Within r2SCAN+rVV10 with HSE06 band edges, bismuth at the sulfur position in Ge$_{4}$SeS$_{3}$ (space group P$\bar{1}$) (ordered compound, not a random alloy, Wyckoff site 2i, 3 × Ge at d$_{avg}$ = 2.43 Å) (remark: this method missed its lab check) is found to have a q$_{max}$ (stable charge states) of 1 e and a minimum stable charge q$_{min}$ of -1 e.
Within DFT-HSE06, scandium at the zirconium position neighboring tantalum at the zirconium position in monoclinic ZrO$_{2}$ (space group P2$_{1}$/c) (charge +1, spin 1/2, about C1 symmetry, nucleus: Ta with 7 O at 1.94 to 2.22 Å, part of the defect, 4.83 Å from the atom with the most spin) (remark: transition-metal guests' couplings missed their lab check; the PAW potential made test molecules' isotropic parts too large; the isotropic part lacks core polarization; in a test radical the isotropic part was over 25% off the all-electron value) is found to have an A(¹⁸¹Ta) principal component (smallest in magnitude) of -0.71 MHz, an intermediate-magnitude principal value of the ¹⁸¹Ta hyperfine coupling tensor of -0.83 MHz and a largest-magnitude principal value of A(¹⁸¹Ta) of -0.89 MHz.
Within DFT-r2SCAN, gallium at the hafnium position neighboring tungsten at the hafnium position in HfZrO$_{4}$ (hafnium zirconium oxide) (space group Pc) (ordered alloy, lowest-energy configuration for each charge state) (remark: the supercell may bias an open shell's anisotropy; not checked against measurements) is found to have a rate of change of formation energy with (001) in-plane biaxial tensile strain at charge 0 of 64 meV/% and a ∂E$_{form}$/∂ε for [100] uniaxial loading with free lateral relaxation, tensile strain positive, charge 0 of -7 meV/%.
Within DFT-r2SCAN, P on C's site next to a vacancy of C in 4H-SiC (space group P63mc) (4H polytype, charge -1, C1 symmetry, atom: the defect's P, with 4 Si as neighbours) (remark: the structure may be metastable in r2SCAN) is found to have a single-atom spring constant k$_{max}$ along the stiffest direction with all other atoms clamped of 25.2 eV/Å², an on-site force constant along the intermediate principal axis (all other atoms fixed) of 23.2 eV/Å² and an on-site force constant along the softest direction (all other atoms fixed) of 18.0 eV/Å².
A substitutional indium atom neighboring a substitutional phosphorus atom in Ge (ground-state structure at each charge state q) was studied in DFT-r2SCAN, where its elastic dipole P at charge 0, with P$_{ij}$ = P δ$_{ij}$ (positive for expansion of the host) equals 2.9 eV.
Within rev-vdW-DF2 on r2SCAN+rVV10 geometries, the reaction Si-CH3 + CH3OH → Si-OCH3 + CH4 of one molecule with one Si-CH3 bond in porous low-k organosilicate glass (SiCOH) with two methyl groups per three Si atoms (simulated as Si$_{27}$C$_{18}$O$_{45}$H$_{54}$) (for one 1.84 Å Si–C bond selected for low transition-state energy, attacked Si coordinated by 3 O and 1 C, leaving C by 3 H and 1 Si, at 110°, 111° and 111° to the breaking bond) (remark: not checked against measurements; the glass is a bond-switching model) is found to have a relative energy ΔE of the reactant complex (free gas + empty glass = 0) of -0.51 eV.
Within LC-ωPBE, a Ga dangling bond with two Sb and one O back-bond near the Al$_{2}$O$_{3}$/Ga-terminated GaSb(001) interface (0.2 Å into the GaSb from interface 1, the upper cation-terminated (001) face of GaSb against Al2O3, total charge 0, reaction: Ga• + H2 → Ga-H + H) (remark: one path at one site in one model; not checked against measurements) is found to have a reaction energy ΔE$_{r}$ with non-interacting reactants and non-interacting products of 1.31 eV.
Within LAK on r2SCAN geometries, an O atom (bonded to 1 Ga and 3 Zn; 3.44 Å from the defect) at an O vacancy holding one H (charge +1; as H on metal; the missing O was bonded to 4 Zn; nearest metals Zn at 1.7 Å, Zn at 2.0 Å, Zn at 2.2 Å, Zn at 2.7 Å and Zn at 3.2 Å) in amorphous Ga-Zn oxide (Ga:Zn = 1:2) (remark: such values missed their lab check; a learned potential made the glass) is found to have a ¹⁷O quadrupolar coupling constant C_Q of 2.25 MHz.
Within ωB97M-V//ωB97X-D3(BJ), the gas-phase dissociation Ta(NMe2)3⁺ → Ta(NMe2)2 + NMe2⁺ (rearranged) (remark: not checked against measurements) is found to have a fragmentation energy at 0 K of 4.44 eV.
A Cl atom (in Cl3Si; bonded to Si; one of 2 alike) of the adsorbed product of the step SiCl4 → SiCl3* + Cl* on HfO$_{2}$($\bar{1}$11) (monoclinic, clean surface) (surface coverage 0.76 nm⁻²) was studied in HSE06 ΔSCF on r2SCAN+rVV10 geometries (remark: not checked against measurements; the product may have lower forms), where its Cl 2p3/2 binding energy minus that of Cl bonded to Si in gaseous SiCl$_{4}$ equals -1.07 eV.
Within RPBE//rev-vdW-DF2, the reaction (CH3)3CNH2* → CH3C(CH2)(CH3)NH2* + H* on Mo(110) precovered with 2.7 CH2CHCH2 per nm² (1.12 nm² cell) (remark: the reactant is unbound in this method, so this means little) is found to have an E$_{a}$ from the adsorbed reactant of 0.94 eV.
the reaction CpH* → (Cp)* + H* on Al-terminated D023-ZrAl3(110) was studied in harmonic transition-state theory on r2SCAN+rVV10//rev-vdW-DF2 (remark: the same calculation in rev-vdW-DF2 missed its lab check on barriers), where its log₁₀ of the forward rate constant k$_{f}$ (s⁻¹) at 200 °C equals 5.2, its log₁₀ of the forward rate constant k$_{f}$ (s⁻¹) at 300 °C equals 6.6, its log₁₀ of the forward rate constant k$_{f}$ (s⁻¹) at 400 °C equals 7.6, its log10 of the site-normalized backward rate constant in s⁻¹ at unit coverages, 300 °C equals 2.3 and its log10 of the reactive sticking coefficient at 300 °C equals -0.7.
Within RPBE//rev-vdW-DF2, the reaction Cu(acac)2(g) + 2/3 CH3CH(CH3)OH(g) → Cu(s) + 2 CH3C(CH3)O(g) + 2 CH2CO(g) + C2H2(g) + 2/3 H2O(g) (acac: acetylacetonate) (remark: this method missed its lab check, putting depositions too far uphill) is found to have a ΔE$_{elec}$ of reaction of 3.66 eV, a reaction free energy at 200 °C with each gas at 1 bar of -0.08 eV, a reaction free energy at 300 °C with each gas at 1 bar of -0.77 eV and a reaction free energy at 400 °C with each gas at 1 bar of -1.45 eV.
Within harmonic transition-state theory on r2SCAN+rVV10//rev-vdW-DF2, the reaction CHCHCHC* + O* → CCHCHC* + OH* on the Pt(111) surface (remark: the same calculation in rev-vdW-DF2 missed its lab check on barriers) is found to have a log10 of the forward rate coefficient in s⁻¹ per surface site at 200 °C, for unit coverages of the reactants of -0.7, a log10 of the forward rate coefficient in s⁻¹ per surface site at 300 °C, for unit coverages of the reactants of 1.7, a log10 of the forward rate coefficient in s⁻¹ per surface site at 400 °C, for unit coverages of the reactants of 3.3 and a log10 of the site-normalized backward rate constant in s⁻¹ at unit coverages, 300 °C of -0.5.
Within LAK with a full core hole on r2SCAN geometries, an O atom (neighbours Zn at 1.93 Å (which has 4 O), Zn at 1.99 Å (4 O), In at 2.07 Å (6 O)) in amorphous indium-zinc oxide (5:1 In:Zn) (sample 2, generated by quenching, no defect introduced, smeared by 1 eV, energy axis anchored to the peak position measured for ZnO) (remark: such values missed their lab check; a learned potential made the glass) is found to have an E$_{peak}$ (O K-edge XAS, peak 5 of 5) of 546.2 eV.
Within DFT-HSE06, interstitial O near the a-SiO$_{2}$/a-InGaZnO$_{4}$ interface (interface #1, 5.7 Å into a-InGaZnO$_{4}$, bonds: In ×1, O ×1, Zn ×1 for charge +2 and Ga ×2, In ×1, Zn ×1 for charge -2) (remark: one site in one model; the defect moves or rebonds away from this site; not converged with the cell's size; an unsure charge correction; its depth differs with its charge; this method missed its lab check) is found to have a +2/0 CTL referenced to the VBM of amorphous InGaZnO$_{4}$ of 1.33 eV, a depth of the (+2/0) defect level below the conduction band edge of amorphous InGaZnO$_{4}$ of 1.30 eV, a +2/0 CTL referenced to the VBM of amorphous SiO$_{2}$ of 2.51 eV and a depth of the (+2/0) defect level below the conduction band edge of amorphous SiO$_{2}$ of 4.97 eV.
Within binary-encounter-Bethe (BEB) theory on G0W0 levels//ωB97X-D3(BJ), gaseous CF2Br2 (name: dibromodifluoromethane) (remark: not checked against measurements) is found to have an electron-impact ionization rate constant (Maxwellian EEDF, T$_{e}$ = 2 eV) of 2.1e-16 m³/s, an electron-impact ionization rate constant (Maxwellian EEDF, T$_{e}$ = 3 eV) of 2e-15 m³/s, an electron-impact ionization rate constant (Maxwellian EEDF, T$_{e}$ = 5 eV) of 1.4e-14 m³/s and an electron-impact ionization rate constant (Maxwellian EEDF, T$_{e}$ = 10 eV) of 7.6e-14 m³/s.
Within HSE06-D3(BJ)//r2SCAN+rVV10, the reaction Si2H6(g) → Si2H5* + H* (dissociative adsorption) at two top atoms that face each other across a trough (bare Si and bare Si) on H-terminated Si(110) except at the reaction site (lateral cell area of 1.25 nm²) (remark: r2SCAN+rVV10 missed its lab check on barriers; a barrierless path may exist) is found to have a forward reaction barrier from the adsorbed state of 0.10 eV, an E$_{TS}$ − E(separated reactants) of -0.32 eV, a reverse barrier height E$_{b}$,rev of 2.35 eV and an E$_{a}$,overall (largest energy increase from any state to a later one) of 0.10 eV.
Within DD-r2SCAN, Zr on Ga's site next to a vacancy of Ga in beta-Ga2O3 (space group C2/m) (on the Ga site with 4 O neighbours at a mean 1.84 Å and the Ga site with 4 O neighbours at a mean 1.84 Å, net spin 1 μB at charge -1 and 0 μB at charge -2, in a metastable form at charge -1) (remark: it has rearranged away from the named sites; one charge is never the lowest (negative U); the host also self-traps holes; from an extrapolated curve; such barriers missed their lab check, and real ones can be far lower) is found to have a classical activation energy for hole capture at charge -2, from the CC diagram of 0.20 eV.
Within DFT-HSE06, an As dangling bond (backed by two Ga and one Al) with S in place of the As near the interface of Al2O3 on As-terminated GaAs(001) (1.0 Å into the GaAs from interface 2, the lower As-terminated (001) face of GaAs against Al2O3) (remark: one site in one model) is found to have a net spin magnetic moment in charge state +2 of 0.00 μB, a minimum bond length at the S atom (S–As bond), charge state +2 of 2.348 Å and an IAO charge of the S atom, charge state +2 of -0.17 e.
an N vacancy with added H near the interface of Si3N4 on Si(001) (2.1 Å into the amorphous Si3N4 from interface 1) was studied in DFT-HSE06 (remark: one site in one model; one charge is only metastable; the glass itself may hold the carrier; includes a wider rearrangement of the stack; its rebonding leaves an atom further out short of a bond; the defect moves or rebonds away from this site; its depth differs with its charge; this method missed its lab check), where its E$_{t}$ − E$_{v}$ (0/-2), Si equals 1.95 eV.
P42/nmc tetragonal Hf$_{0.5}$Zr$_{0.5}$O$_{2}$, Al on 12.5% of cation sites, compensating O vacancies on 3.12% of O sites (epitaxially strained to the (001) plane of the polar phase at -2% biaxial strain, in its own lowest-energy orientation, single Hf$_{14}$Zr$_{14}$Al$_{4}$O$_{62}$ SQS) was studied in r2SCAN+rVV10 (remark: this method missed its lab check; the tetragonal cell is distorted, and is tetragonal only on average), where its energy with respect to the monoclinic-phase film equals 8.9 meV per formula unit.
the (32$\bar{5}$4) twin–matrix interface in MoP (structure type WC) was studied in PBEsol + Landauer transport (remark: the same calculation in r2SCAN missed its lab check on pure metals' clean boundaries), where its AR equals 2.05 fΩ m², its 1 − T̄ (T̄ = mean electron transmission probability) equals 58.8 % and its specific Landauer conductance (per unit area) equals 0.2869 ×10¹⁵ S/m².
Within binary-encounter-Bethe (BEB) theory on G0W0 levels//ωB97X-D3(BJ), gaseous BH2(OtBu) (name: (tert-butoxy)borane) (remark: not checked against measurements) is found to have an electron-impact total ionization cross section (TICS) at 100 eV of 15.1 Å², an electron-impact total ionization cross section (TICS) at 200 eV of 12.1 Å², an electron-impact total ionization cross section (TICS) at 500 eV of 7.12 Å² and an electron-impact total ionization cross section (TICS) at 1000 eV of 4.32 Å².